| Formula | Symmetry | Case | Theory | Remark | Surface energy [J/m²] | expt. |
|---|---|---|---|---|---|---|
| TiO2 | Pnma | (001) surface, 9.0 Å film | PET-MAD-S 1.6 (machine-learned potential) | - | 0.84 | TiO2 (rutile, P42/mnm): mean surface energy 2.2 J/m² (calorimetry) |
| rhombohedral ordered PbSe0.5Te0.5(11-20) surface | No. 166 | 6.7 Å slab | PBEsol | - | 0.54 | - |
| Al | Fm-3m | (001) surface, 8.1 Å film | LDA | doubtful: it includes the strain energy of another functional's geometry | 1.19 | Al (fcc, Fm-3m): mean surface energy 1.169 J/m² (polycrystal, ultrasonic measurement) |
| tetragonal tin(IV) sulfide (SnS2) | No. 122 | (110) facet, 7.8 Å slab | PBEsol | - | 0.60 | - |